{"compound": "AlN(10-10) with NH2 singly capping each uppermost Al and H singly capping each uppermost N, 4.3 NH2 per nm² of which are substituted by Br", "system": "lateral cell area of 0.93 nm²", "method": "r2SCAN+rVV10", "remark": "from a provisional projection", "ICOHP_avg,before of retained Al–N back bonds for surface Al that ends up bonded to 1 added Br [eV]": -5.41, "mean ICOHP of remaining aluminum–nitrogen back bonds after the modification at surface Al attached to 1 added Br [eV]": -5.54}